compound	symmetry	method	result
CoO6P2	C2, #5	r2SCAN+U	formation energy -2.2 eV per atom
NiAlGe	F-43m	r2SCAN	formation energy -0.4 eV per atom
Al2La6Ni	Immm, #71	r2SCAN	calculated band gap 0.0 eV
F3Sc	Pm-3m, #221	DD-RSH-CAM	calculated excess of the least direct gap over the band gap by DD-RSH-CAM 0.48 eV
CrO6Si2Sr	P4/m, #83	r2SCAN+U	volume 14 Å³ per atom
IOTl3	P6_3/mmc, #194	r2SCAN+rVV10	volume 29 Å³ per atom
NiO4U	Imma, #74	r2SCAN+U	volume 12 Å³ per atom
Cl3SV	P2/c, #13	r2SCAN+U+rVV10	density 2.74 g/cm³; energy above competing phases 177 meV/atom